At the r2SCAN level, hexagonal Mg3PdAl3Ge2 (P-62m, No. 189) shows an intrinsic resistivity at 300 K of 13.0 micro-ohm cm. According to r2SCAN, cubic MgZrRhIn (F-43m, No. 216) has an intrinsic resistivity at 300 K of 85.3 micro-ohm cm. At the PBEsol level, TaTiSi2 (Amm2) (on the lattice of ZrTiSi2) shows an intrinsic resistivity at 300 K of 33.1 micro-ohm cm. According to PBEsol, Ca4Au (Pm-3m) has an intrinsic resistivity at 300 K of 18.9 micro-ohm cm. According to r2SCAN, Ti3RhAl3Sn2 (P-62m) (remark: doubtful) has an intrinsic resistivity at 300 K of 311.0 micro-ohm cm. According to PBEsol, tetragonal YAgIn5 (P4/mmm, No. 123) has an intrinsic resistivity at 300 K of 19.3 micro-ohm cm. According to r2SCAN, RuNiAgAl2 (I4mm) has an intrinsic resistivity at 300 K of 10.0 micro-ohm cm. According to PBEsol, elemental barium-I (+3% (001) biaxial strain, out-of-plane dimension fixed) has an intrinsic resistivity at 300 K of 31.9 micro-ohm cm. In the lab, unstrained Ba (bcc, Im-3m) shows a resistivity of 36 μΩ cm (273 K).